## tetragonal HfNiSi<sub>2</sub> (hafnium nickel silicide) in P4/mmm, #123
LAK results
electronic density of states near the Fermi level (within about 0.2 eV): 0.444 states/eV per atom
Fermi-surface average of v<sub>F</sub>: 5.334 10⁵ m/s

## orthorhombic niobium(V) oxide in Pbam, #55
SevenNet-l3i5 (machine-learned potential) results
remark: doubtful: it relaxed to a cell whose proportions differ from the given one's by over 8%
ΔH<sub>f</sub>: -2.48 eV per atom
experiment: Nb2O5 (phase not stated): formation enthalpy -1905 kJ/mol (298 K)

## monoclinic intermetallic IrPd<sub>2</sub>Au<sub>3</sub> in C2/m, #12, under biaxial strain of -1.6% in the (100) plane
DFT (PBEsol) results
longest Au bond length in the first coordination shell: 2.898 Å
strain along the (100) plane normal: 2.109 %

## monoclinic ScCu<sub>2</sub>InO<sub>4</sub> (scandium copper indium oxide) in C2/m, #12, under biaxial strain of -1.5% in the (001) plane
DFT (PBEsol) results
longest O bond length in the first coordination shell: 1.808 Å
strain along the (001) plane normal: 1.718 %

## tetragonal intermetallic FePtCo<sub>6</sub> in P4/mmm, #123
EAM (force field) results
V/N: 11.5 Å³ per atom

## cubic potassium hexachloroniobate(V) in F-43m, #216, under biaxial strain of +2.4% in the (001) plane
SevenNet-l3i5+D3(BJ) (machine-learned potential) results
energy relative to the unstrained structure: 1.042 meV per atom
half-trace of the in-plane stress tensor (compression negative): 0.208 GPa

## WMoSe<sub>4</sub> (tungsten molybdenum selenide), 2D sheet
DFT (PBEsol) results
ionization potential: 5.26 eV

## monoclinic MgMnSe<sub>2</sub> (magnesium manganese selenide) in Cm, #8, under biaxial strain of +1% in the (001) plane
PET-OMat-S+D3(BJ) (machine-learned potential) results
energy relative to the unstrained structure: 0.900 meV per atom
half-trace of the in-plane stress tensor (compression negative): 0.561 GPa